Calculated properties

Task: estimate the r²SCAN on r²SCAN+rVV10 geometries result for the adsorbed product of the step O-WF5* + NH3 → O-WF4(NH2)* + HF (earlier: WF6 binds at O-H and loses F as HF) on OH-terminated α-cristobalite SiO₂(101) bearing 4.9 single Si–OH groups per square nanometer (coverage 0.61 × 10¹⁴ cm⁻²) (remark: the product may have lower forms).
Answer: ΔE_vac (adsorbate-covered minus adsorbate-free surface) 0.22 eV